We ran a mean-field microkinetic model on r2SCAN+rVV10//rev-vdW-DF2 (worse than guessing on published processes) on thermal ALD of Rh on Rh(111) using CpRh(COD) and NH3 (doses: 10 Pa for 2 s then 100 Pa for 10 s, with 5 s purges, cod: 1,5-cyclooctadiene) (remark: this model missed its lab check; the model has no sink for the precursor's carbon, so any that stays limits growth; the slab's lower magnetic state isn't used; self-limited growth, with solid C favoured) and found that its net growth per cycle (GPC) of Rh at 400 °C is 1.4 atoms/nm².